Computed values

[TPSS] ReTe2 (rhenium ditelluride) (Pa-3) (remark: doubtful: it includes the strain energy of another functional's geometry): energy difference ΔE with respect to the trigonal prismatic 2H phase = 64.52 meV atom⁻¹